Within r2SCAN meta-GGA, the (110) surface of Mn2NiZn (Fm-3m) is found to have a workfunction of 4.5 eV.

VB4(101) surface (Pnnm, no. 58) was studied in r2SCAN meta-GGA, where its workfunction equals 4.6 eV.

The (0001) surface of TaNb8Ge (R-3m) was studied in r2SCAN meta-GGA, where its workfunction equals 4.3 eV.

The (0001) surface of V9TlSn2 (P-3c1) was studied in r2SCAN meta-GGA, where its workfunction equals 3.9 eV.